Calculated properties

formula & system & method & remark & minimum O-Hf distance between adsorbate O and surface Hf [Å] & minimum C-O distance between adsorbate C and surface O [Å] & largest C-O bond length change, adsorbed minus free molecule [Å] & maximum change in C–C bond length upon adsorption [Å] & largest C-H bond length change, adsorbed minus free molecule [Å] \\
\hline
MeCHO adsorbed on hydroxylated monoclinic HfO2(-111), with 2.3 terminal OH and 2.3 bridging OH per nm² & adsorbed as the whole molecule, 0.76 per square nanometre & r2SCAN+rVV10 & a bond of the surface opens & 2.02 & 1.47 & 0.165 & 0.020 & -0.015 \\